{"formula": "amorphous-phase Ga2O3", "case": "Ga atom (neighbours O at 1.87, 1.92, 1.94 and 2.09 Å; H at 1.78 Å; nearest metal Ga at 2.91 Å; 1.78 Å from the defect) at an O vacancy holding one H (charge +1; as H on metal; the missing O was bonded to 3 Ga; nearest metals Ga at 1.8 Å, Ga at 2.2 Å, Ga at 2.3 Å, Ga at 3.1 Å and Ga at 3.6 Å)", "xc": "LAK ΔSCF on r2SCAN geometries", "remark": "not checked against measurements; a learned potential made the glass; without the cell's charged background, about 0.2 eV higher per unit of positive charge", "core-level Ga 2p binding-energy shift (relative to its element's mean in the defect-free film) [eV]": 0.37}
{"formula": "amorphous In-Ga oxide (In:Ga = 1:2)", "case": "Ga atom (with a share of the trapped electrons; neighbours O at 1.86, 1.89 and 1.91 Å; nearest metal Ga at 2.67 Å; 1.63 Å from the defect) at an O vacancy (charge 0; the missing O was bonded to 3 Ga; nearest metals Ga at 1.6 Å, Ga at 1.7 Å, Ga at 2.3 Å, Ga at 2.9 Å and Ga at 3.1 Å)", "xc": "HSE06 ΔSCF on r2SCAN geometries", "remark": "not checked against measurements; a learned potential made the glass", "core-level Ga 2p binding-energy shift (relative to its element's mean in the defect-free film) [eV]": -0.33}
{"formula": "amorphous In-Ga-Zn oxide (In:Ga:Zn = 1:4:1)", "case": "Ga atom (neighbours O at 1.88, 1.89 and 1.93 Å; H at 1.53 Å; nearest metal Ga at 2.87 Å; 1.53 Å from the defect) at an O vacancy holding one H (charge -1; as H on metal; the missing O was bonded to 3 Ga; nearest metals Ga at 1.7 Å, Ga at 1.7 Å, Ga at 1.7 Å, Ga at 3.5 Å and Ga at 3.7 Å)", "xc": "LAK ΔSCF on r2SCAN geometries", "remark": "not checked against measurements; a learned potential made the glass; metals trap two of the electrons, and in HSE06 such forms are almost never as stable as charge +1; without the cell's charged background, about 0.2 eV higher per unit of positive charge", "core-level Ga 2p binding-energy shift (relative to its element's mean in the defect-free film) [eV]": -0.68}